Simulation summary

HgInPSe (R3m, #160) was studied in PET-OMat-S (machine-learned potential), where its ΔH_f equals -0.22 eV atom⁻¹.

Within revTPSS, Au4In5Sn3 (I-42m, #121) (remark: doubtful: it includes the strain energy of another functional's geometry) is found to have a ΔH_f of -0.18 eV atom⁻¹.

Within r²SCAN, MgTl2SiTe4 (I-42m, #121) is found to have a ΔH_f of -0.49 eV atom⁻¹.

Within PBEsol, MgScCuZn (F-43m, #216) is found to have a ΔH_f of -0.26 eV atom⁻¹.

Cu2Al2Se2TeS (P1) was studied in HSE06 (remark: doubtful: it includes the strain energy of another functional's geometry), where its ΔH_f equals -0.75 eV atom⁻¹.

Zn2Cd2SSeTe2 (P-4, #81) was studied in HSE06, where its ΔH_f equals -0.68 eV atom⁻¹.

Mg4IrPdGe2 (P-6m2, #187) was studied in r²SCAN+D3(BJ)-ATM, where its ΔH_f equals -0.50 eV atom⁻¹.

BaCaPb (Pnma, #62) was studied in r²SCAN, where its ΔH_f equals -0.79 eV atom⁻¹.

Ba3SrCa4Sn4 (Pm, #6) was studied in PBEsol, where its ΔH_f equals -0.72 eV atom⁻¹.

Within HSE06, ZrTiN (C2/m, #12) (remark: doubtful: it includes the strain energy of another functional's geometry) is found to have a ΔH_f of -1.32 eV atom⁻¹.

MoNiAs (P-62m, #189) was studied in LDA (remark: doubtful: it includes the strain energy of another functional's geometry), where its ΔH_f equals -0.26 eV atom⁻¹.

ScTaCr4 (F-43m, #216) was studied in LDA, where its ΔH_f equals -0.03 eV atom⁻¹.

Within SevenNet-0 (machine-learned potential), Sc8AsP3Se4 (R-3m, #166) is found to have a ΔH_f of -1.63 eV atom⁻¹.

Within r²SCAN+rVV10, Hf3TiTa4Cr4 (P2/m, #10) (remark: doubtful: it includes the strain energy of another functional's geometry) is found to have a ΔH_f of 0.27 eV atom⁻¹.

Mg2GeSi2O8 (C2/m, #12) was studied in r²SCAN, where its ΔH_f equals -2.71 eV atom⁻¹.

BeCuAgCl4 (I-4, #82) was studied in PET-OMAD-S (machine-learned potential), where its ΔH_f equals -0.87 eV atom⁻¹.

Measurements on Ag2GeS3 (Cmc21) find a formation enthalpy of -198 kJ/mol (298 K, EMF). Within PET-OMAD-S (machine-learned potential), Ag2GeS3 (Cc) is found to have a ΔH_f of -0.23 eV atom⁻¹.

Within OFR2, Ti8Pd2CoCu (C2/m, #12) (remark: doubtful: it includes the strain energy of another functional's geometry) is found to have a ΔH_f of -0.30 eV atom⁻¹.

Within HSE06, Sr2In3GaO8 (R-3m, #166) is found to have a ΔH_f of -2.00 eV atom⁻¹.

Within PET-OMat-S (machine-learned potential), PrAgPb (P6_3mc, #186) (remark: not the ground state) is found to have a ΔH_f of -0.47 eV atom⁻¹.

Within PET-OMat-S (machine-learned potential), MgAgCuIn (F-43m, #216) is found to have a ΔH_f of -0.09 eV atom⁻¹.

Experimentally, FeAl3 (C2/m) has a formation enthalpy of -112 kJ/mol. Within r²SCAN, FeAl3 (P42/mnm) is found to have a ΔH_f of -0.22 eV atom⁻¹.

Within MACE-MPA-0 (machine-learned potential), VMo (P4/nmm, #129) is found to have a ΔH_f of -0.09 eV atom⁻¹.

CsKCd2P2 (P-3m1, #164) was studied in PBEsol, where its ΔH_f equals -0.33 eV atom⁻¹.